Task: estimate the HSE result for an iron interstitial (Fe_i) in Al7BN8 (space group #8) (ordered alloy).
Answer: closest iron–boron distance, charge state -3 1.89 Å